rhombohedral Cr4ZrN5 in #166 / MACE-MPA-0 (machine-learned potential) / shear modulus (Hill average) 82.33 GPa / Young's modulus (Hill average) 215.5 GPa / elastic constant C11 319.5 GPa / elastic constant C12 151.4 GPa / elastic constant C13 129.8 GPa / elastic constant C33 247.9 GPa
rock-salt PbTe in #225 / DFT (PBEsol) / shear modulus (Hill average) 27.39 GPa / Young's modulus (Hill average) 68.34 GPa / elastic constant C11 126.5 GPa / elastic constant C12 4.38 GPa / elastic constant C44 14.93 GPa [experiment: shear modulus 22.6 GPa, Young's modulus 58 GPa, C11 107.5 GPa (single crystal), C12 7.64 GPa (single crystal, 303.2 K), C44 13.43 GPa (single crystal, 303.2 K)]